DFT results

| compound | system | functional | remark | q_Bader(reacting Si) at the TS [e] | q_Bader(reacting H) at the TS [e] |
|---|---|---|---|---|---|
| α-cristobalite SiO2(101) with 4.9 Si-CH3 per nm² | etch step (*O)3Si(CH3) + H2O(g) → (*O)2Si(CH3)(OH) + *OH (H2O breaking the Si-O back bond), cell area 1.63 nm² | r2SCAN+rVV10 | charges from the smooth valence density | 3.13 | 0.69 |